Simulation summary

According to GGA-PBEsol, PbCdZn6Se8 (P-42m, no. 111) (remark: doubtful: the gap is so narrow that the bands may be inverted) has an electron band mass of 0.21 m0.
At the r2SCAN meta-GGA level, BaInBO3F2 (P63/m, no. 176) shows an electron band mass of 0.51 m0.
According to r2SCAN meta-GGA, K2CaH3F (Immm) has an electron band mass of 0.77 m0.
According to GGA-PBEsol, Ga2AlP2As (Imm2, no. 44) (remark: doubtful) has an electron band mass of 0.36 m0.
At the r2SCAN meta-GGA level, Rb3Na2I5 (Immm) shows an electron band mass of 0.31 m0.
According to HSE06 hybrid DFT, SrCa2NSb (P4/mmm) has an electron band mass of 0.20 m0.
At the DFT-LDA level, InAl5P6 (C222) (remark: doubtful) shows an electron band mass of 0.33 m0.
According to HISS, FrRuF6 (R-3, no. 148) (remark: doubtful) has an electron band mass of 6.54 m0.
According to GGA-PBEsol, Ba4SeSH4 (Cmmm) has an electron band mass of 0.47 m0.
At the r2SCAN meta-GGA level, RbLiCaTe2 (I-4m2, no. 119) shows an electron band mass of 0.59 m0.
According to TM, BaSrZnMoO6 (F-43m, no. 216) has an electron band mass of 1.50 m0.
According to DFT-LDA, InAlS3 (R32, no. 155) has an electron band mass of 0.13 m0.